{"formula": "BiSbS3", "case": "sheet, on the lattice of BiSbSe3", "xc": "DFT-PBE", "remark": "doubtful", "IP [eV]": 6.34}
{"formula": "HfPtSSe3", "case": "two-dimensional structure, strained +3% along both in-plane axes", "xc": "DFT (r2SCAN)", "remark": "doubtful", "IP [eV]": 5.96}